| Formula | Symmetry | Case | experimental value | Theory | Remark | Result |
|---|---|---|---|---|---|---|
| HfReSi | P-62m | (11-21) surface | - | r2SCAN | - | surface energy per unit area 2.72 J/m^2 |
| Cs2SiAs2 | P42/mcm | - | - | HSEsol | - | computed minimum direct band gap 1.86 eV; computed band-gap energy (incl. SOC) 1.51 eV; crystal density 4.21 g/cm3; decomposition energy ΔEd (compound minus competing phases) 46 meV/atom |
| magnesium bromide Mg7Br12 | R-3 | - | - | r²SCAN+rVV10 | - | crystal density 3.76 g/cm3; cohesive energy per atom 3.08 eV atom⁻¹ |
| Ta2NbOs2 | I4/mmm | - | - | r2SCAN | - | crystal density 16.85 g/cm3; decomposition energy ΔEd (compound minus competing phases) 110 meV/atom; cohesive energy per atom 7.99 eV atom⁻¹; D(EF) 0.78 per eV per atom |
| MgMo9Zn7Al18Ge | P1 | - | - | OFR2 | - | crystal density 6.01 g/cm3; D(EF) 0.17 per eV per atom |
| 2H-NbS2 | P63/mmc | - | NbS2 (phase not stated): formation enthalpy = -356 kJ/mol, or -1.23 eV/atom (298.15 K) | optB86b-vdW | - | heat of formation -1.14 eV atom⁻¹ |
| Zr2Ta4InC4Sb | P3m1 | - | - | r2SCAN | - | magnetic moment 0.00 μB/atom |
| ordered Hg0.5Cd0.5Se0.5S0.5 | R3m | - | - | r²SCAN+rVV10 | - | crystal density 6.53 g/cm3; decomposition energy ΔEd (compound minus competing phases) 37 meV/atom; cohesive energy per atom 2.45 eV atom⁻¹ |
| tantalum tungsten molybdenum nitride TaW3Mo16N10 | Imm2 | - | - | r2SCAN | - | bulk elastic modulus 303 GPa |
| BaLa4As2Se2S | I4/mmm | - | - | r²SCAN+rVV10 | - | magnetic moment 0.00 μB/atom |
| Sc-Ir-Al compound ScIrAl2 | Cmcm | - | - | r2SCAN | - | heat of formation -0.91 eV atom⁻¹ |
| Sr-Ni-Cu compound Sr3NiCu2 | Pnma | - | - | r2SCAN | - | crystal density 4.55 g/cm3; decomposition energy ΔEd (compound minus competing phases) 61 meV/atom; cohesive energy per atom 2.97 eV atom⁻¹; D(EF) 0.51 per eV per atom |
| MgPtAu3ScO6 | P6322 | - | - | r2SCAN | - | average volume per atom 13.1 A^3/atom |
| strontium magnesium germanide SrMgGe | Pnma | - | - | r²SCANh | - | magnetic moment 0.00 μB/atom |
| Li4Sc3Zr7Ir8Cu3Sn6Sb4 | Cm | (401) slab | - | r2SCAN | may be polar | surface energy per unit area 1.61 J/m^2 |
| LaCu3Ga2Rh2O12 | Pn-3 | - | - | r2SCAN | - | crystal density 7.14 g/cm3; decomposition energy ΔEd (compound minus competing phases) 7 meV/atom; cohesive energy per atom 4.84 eV atom⁻¹ |